Calculated properties

rutile-type ZrO2 (P42/mnm) was studied in DD-r2SCANH with spin-orbit coupling, where its excess of the least direct gap over the band gap by DD-r2SCANH equals 0.00 eV. WSi4As2P4 (P-6m2) was studied in rev-vdW-DF2, where its energy of formation equals -0.16 eV per atom. MgPtO3 (R3c) was studied in DFT (r2SCAN), where its shear modulus equals 95 GPa and its Young's modulus equals 247 GPa. TlGaF6 (R-3) was studied in DFT (r2SCAN), where its bulk modulus equals 32 GPa. Within DFT (r2SCAN), TlYO3 (P63cm) is found to have an energy of formation of -2.32 eV per atom. Within DFT (r2SCAN), SrRh2O4 (P21/m) is found to have a volume of 13.4 Å³ per atom. Er2Mo2O7 (P1) was studied in r2SCAN+U, quasi-harmonic to first order, where its mean linear thermal expansion at 300 K by r2SCAN+U equals 3.5 10⁻⁶/K, its mean linear thermal expansion from 300 to 1000 K by r2SCAN+U equals 4.6 10⁻⁶/K, its mean Grüneisen parameter at 300 K by r2SCAN+U equals 0.62 and its thermal pressure coefficient at 300 K by r2SCAN+U equals 1.61 MPa/K. Cs2CaH4 (I4/mmm) was studied in DFT (r2SCAN), where its shear modulus equals 11 GPa and its Young's modulus equals 26 GPa. Within hybrid DFT (HSE06), ScHO (F-43m) is found to have a volume of 9.7 Å³ per atom. SiSe2 (I-42d) was studied in DFT (r2SCAN), where its density equals 3.89 g/cm³, its energy above competing phases equals 17 meV/atom and its cohesive energy equals 3.75 eV/atom. Measurements on SiSe2 (Ibam) find a density of 3.65 g/cm³. Measurements on SiSe2 (phase not stated) find a cohesive energy of 3.61 eV per atom (heats of formation). Within DFT (r2SCAN), TbNiGeH2 (P63/mmc) is found to have a density of 8.36 g/cm³, an energy above competing phases of -15 meV/atom and a states at Fermi level of 0.24 per eV per atom. Ge2Te3 (R-3) (temperature: 600, bands: hse06, carriers: electrons, doping: 19) was studied in strained cells' stresses (r2SCAN+rVV10), where its longitudinal modulus, as AMSET was given it equals 31 GPa. Within DFT-PBEsol, CaRu4B4 (P42/n) is found to have a bulk modulus of 231 GPa. Within AMSET without the carriers' screening of phonons (r2SCAN's bands fitted to HSE06's, with spin-orbit coupling), NaBiTeSe (F-43m) is found to have a share of polar phonons in the pure crystal's scattering of holes at 900 K of 98 %, a ratio of the best axis's peak power factor with holes at 900 K by AMSET to the worst axis's at that doping of 1.0, a peak power factor with holes at 900 K by AMSET along the best axis of 7.8 μW/(cm K²), a conductivity with 10¹⁹ holes per cm³ at 900 K by AMSET of 2 S/cm and a mobility with 10¹⁹ holes per cm³ at 900 K by AMSET of 1 cm²/(V s). Ti2Cu2B3 (Cmcm) was studied in DFT (r2SCAN), where its volume equals 10.0 Å³ per atom. Ho2HfO2N2 (Pbam) was studied in DFT (r2SCAN), where its energy of formation equals -2.81 eV per atom. Within r2SCAN+rVV10, K2Nd3Te2Se2S (R3m) is found to have a lowest optical vibration at Γ of 32 cm⁻¹ and a highest vibration at Γ, without the longitudinal shift of 241 cm⁻¹. MgAs2Te2Se2 (Pnma) was studied in hybrid DFT (HSE06), where its computed band gap equals 0.91 eV. Within r2SCAN+rVV10, Rb5SnP3 (P21/c) is found to have an energy of formation of -0.48 eV per atom. Cu2ZnTiSe4 (P-42m) was studied in DFT (r2SCAN), where its bulk modulus equals 59 GPa. MgCu2-type PrFe2 was studied in DFT (r2SCAN), where its density equals 7.84 g/cm³, its energy above competing phases equals 216 meV/atom and its states at Fermi level equals 0.92 per eV per atom. Within DFT (r2SCAN), Bi2Ti2O7(103) surface (P41212) is found to have a surface energy of 0.84 J/m². Within hybrid DFT (HSE06), Ba2LaAgTi4O12 (I4/mmm) (remark: without LO-TO splitting) is found to have a top optical phonon of 779 cm⁻¹. Within vdW-DF-cx, RhSeBr (R3m) is found to have a volume of 22.0 Å³ per atom.